{"compound": "ordered MoS0.5Se0.5Te", "space_group": "P1", "system": "Sb_Se, 1/6 substitution", "method": "HSE06", "calculated largest Eg near the Fermi energy [eV]": 0.857, "calculated ε(lowest unoccupied) − ε(highest occupied) [eV]": 0.000}
{"compound": "ordered Hf0.5Zr0.5OSe", "space_group": "Pmm2", "system": "neutral Zr_Hf, simulation box of 24 atoms", "method": "rev-vdW-DF2", "calculated largest Eg near the Fermi energy [eV]": 0.703, "calculated ε(lowest unoccupied) − ε(highest occupied) [eV]": 0.703}
{"compound": "Si2CN4", "space_group": "Aea2", "system": "Ir_Si, doped with 12.5% iridium", "method": "r2SCAN+SOC", "remark": "doubtful", "calculated largest Eg near the Fermi energy [eV]": 0.938}
{"compound": "LiTlCl4", "space_group": "C2/m", "system": "neutral V_Cl (next to 2 Li and 1 Tl), simulation box of 36 atoms", "method": "DSH", "remark": "doubtful", "calculated largest Eg near the Fermi energy [eV]": 2.060, "calculated ε(lowest unoccupied) − ε(highest occupied) [eV]": 2.060, "M_tot per cell [μB]": 1, "largest atomic spin magnetic moment [μB]": 0.400}
{"compound": "Rb2Ag2ZrSe2Te2", "space_group": "C2", "system": "neutral Se-on-Ag antisite (site 2 of 2), 36-atom cell", "method": "DD-RSH-CAM", "calculated largest Eg near the Fermi energy [eV]": 1.454, "M_tot per cell [μB]": 1, "largest atomic spin magnetic moment [μB]": 0.177}
{"compound": "NaCoF3", "space_group": "Cmcm", "method": "HSE06", "remark": "doubtful: the run may have ended in a false, metastable or unconverged electronic or spin state", "calculated largest Eg near the Fermi energy [eV]": 4.734, "calculated ε(lowest unoccupied) − ε(highest occupied) [eV]": 4.734}
{"compound": "Pb4SnZnTe6", "space_group": "P1", "system": "neutral Pb vacancy (site 3 of 4), 36-atom cell", "method": "EV93", "calculated largest Eg near the Fermi energy [eV]": 0.883, "calculated ε(lowest unoccupied) − ε(highest occupied) [eV]": 0.000}
{"compound": "ilmenite NiTiO3", "space_group": "R-3", "method": "optPBE-vdW", "remark": "not the ground state", "calculated largest Eg near the Fermi energy [eV]": 0.957, "calculated ε(lowest unoccupied) − ε(highest occupied) [eV]": 0.957}
{"compound": "Ga7SeN8", "space_group": "Cm", "system": "middle pair", "method": "HSE06", "calculated largest Eg near the Fermi energy [eV]": 2.058, "calculated ε(lowest unoccupied) − ε(highest occupied) [eV]": 2.058, "pair binding energy (negative = bound) [eV]": -1.481}
{"compound": "benitoite-type BaSi4O9", "system": "In_Si (6-fold site), 1/8 substitution", "method": "HSE06", "calculated largest Eg near the Fermi energy [eV]": 5.932, "calculated ε(lowest unoccupied) − ε(highest occupied) [eV]": 0.000}
{"compound": "CsY2F7", "space_group": "Cmmm", "system": "neutral V_F (site 1 of 3), simulation box of 40 atoms", "method": "PBEsol", "calculated largest Eg near the Fermi energy [eV]": 5.314, "calculated ε(lowest unoccupied) − ε(highest occupied) [eV]": 0.701}
{"compound": "NaHCN2", "space_group": "Pbcm", "system": "Ga_C, 1/8 substitution", "method": "CAM-B3LYP", "calculated largest Eg near the Fermi energy [eV]": 5.509, "calculated ε(lowest unoccupied) − ε(highest occupied) [eV]": 5.509, "M_tot per cell [μB]": 1, "largest atomic spin magnetic moment [μB]": 0.635}
{"compound": "scheelite-type SrMoO4", "space_group": "I4_1/a", "system": "Ag_Mo, 1/4 substitution", "method": "PBEsol", "calculated largest Eg near the Fermi energy [eV]": 1.483, "calculated ε(lowest unoccupied) − ε(highest occupied) [eV]": 0.000}
{"compound": "Rb2NaErF6", "space_group": "Fm-3m", "method": "HSE06", "remark": "doubtful", "calculated largest Eg near the Fermi energy [eV]": 6.427}
{"compound": "SrSnO3", "space_group": "C222_1", "method": "DD-PBE0", "calculated largest Eg near the Fermi energy [eV]": 4.700, "calculated ε(lowest unoccupied) − ε(highest occupied) [eV]": 4.700, "experiment": "SrSnO3 (Pnma): band gap = 4.0 eV (approximate value)"}
{"compound": "ZnSeO3", "space_group": "Pnma", "system": "Cd_Zn, 1/8 substitution", "method": "DD-RSH-CAM", "calculated largest Eg near the Fermi energy [eV]": 6.292, "calculated ε(lowest unoccupied) − ε(highest occupied) [eV]": 6.292}